Calculated properties

[r2SCAN+rVV10] AgTlRbCl3 (space group P21/m, monoclinic): electron density of states mass = 1.7 m_e, effective density of conduction states at 300 K = 5.8e+19 per cm³, distance to the next conduction band = 1.11 eV, hole mass = 4.1 m_e, hole density of states mass = 7.0 m_e, effective density of valence states at 300 K = 4.7e+20 per cm³
[r2SCAN] SrAg2Ga2 (space group P4/nmm): width of hyperbolic range = 0.00 eV, mean interband ε2 from 800 to 2500 nm = 37
[r2SCAN] PuNpO4 (space group R-3m, rhombohedral), Np-237 Moessbauer spectrometry: isomer shift against NpAl2 (Np) = -6 mm/s
[r2SCAN+U+rVV10] Cr2MnO8 (space group P-3, trigonal): net moment = 0.27 μB per atom
[r2SCAN+U] Mn2VO5H (space group Pnma, orthorhombic): mean electron mass = 11.00 electron masses
[r2SCAN] V5P2N (space group Pbam): nearest neighbours (V–N) = 1.97 Å, nearest neighbours (V–P) = 2.31 Å
[r2SCAN+rVV10] ordered BBr2Cl (space group Pm, monoclinic): mean Bader basin volume (B) = 4.4 Å³, mean Bader basin volume (Br) = 37.6 Å³, mean Bader basin volume (Cl) = 33.6 Å³
[r2SCAN+U+rVV10] MnBrCl2 (space group C2/m): nearest neighbours (Mn–Cl) = 2.28 Å, nearest neighbours (Mn–Br) = 2.49 Å